DFT results

Compound & Symmetry & Method & Calculated smallest vertical gap minus fundamental gap at the TASK level [eV] \\
\hline
orthorhombic FNZn$_2$ & Pna2$_1$ & TASK & 0.00 \\
orthorhombic InO$_4$W & Pnma & TASK & 0.03 \\
triclinic BHO$_2$ & P1 & TASK & 0.54 \\
rhombohedral ordered Ge$_{0.5}$Si$_{0.5}$P & R3m & TASK & 1.42 \\
La3Ge6N11 & P4bm & TASK & 0.00 \\
monoclinic AlF$_5$Sn & P2$_1$/c & TASK & 0.03 \\
tetragonal ordered In$_{0.5}$Al$_{0.5}$Se & I4/mcm & TASK & 0.19 \\
trigonal As$_2$Mg$_2$Sr & P$\bar{3}$m1 & TASK & 0.85 \\
rhombohedral AsOYZn & R$\bar{3}$m & TASK & 0.22 \\
rhombohedral Cs$_2$O$_3$Sn$_2$ & R$\bar{3}$m & TASK & 0.00 \\
cubic As$_4$In$_6$Se$_4$Zn & F$\bar{4}$3m & TASK & 0.00 \\
rhombohedral AsGeSi & R$\bar{3}$m & TASK & 0.23 \\
CaLu2O4 & Fd-3m & TASK & 0.03 \\
1T-PtS2 & P-3m1 & TASK & 0.24 \\
LiSi2C2 & R-3m & TASK & 1.46 \\
SrCa(O2)2 & C2 & TASK & 0.48 \\